First-principles data

At the PET-OMat-S (machine-learned potential) level, monoclinic SnSiGe$_8$C$_2$ (space group Cm) (remark: doubtful: the cell and its end members may not have kept one structure) shows an enthalpy of mixing ΔH$_{mix}$ from the Cm end members SnGe$_4$C and SiGe$_4$C of -56.95 meV per atom.